Simulation summary

Ni3P2 [P-3m1], no spin
functional: r2SCAN+rVV10
crystallographic density D$_x$: 6.59 g/cc
atomisation energy per atom: 4.73 eV per atom
DOS at E$_F$: 0.497 per eV per atom

CuMgCrTe$_3$ [Pmmm]
functional: r2SCAN+rVV10
crystallographic density D$_x$: 5.60 g/cc
energy relative to the most stable decomposition products: 237 meV atom⁻¹
atomisation energy per atom: 3.20 eV per atom
DOS at E$_F$: 0.35 per eV per atom

sinoite (disilicon dinitride oxide)
functional: r2SCAN+rVV10
crystallographic density D$_x$: 2.83 g/cc
energy relative to the most stable decomposition products: -17 meV atom⁻¹
atomisation energy per atom: 6.29 eV per atom
experiment: density = 2.81 g/cm³ (orthorhombic, theoretical density)

rhombohedral bismuth telluride [R$\bar{3}$m]
functional: r2SCAN+rVV10
crystallographic density D$_x$: 7.59 g/cc
energy relative to the most stable decomposition products: -64 meV atom⁻¹
atomisation energy per atom: 2.79 eV per atom
experiment: density = 7.86 g/cm³ (trigonal), cohesive energy = 2.34 eV per atom (heats of formation)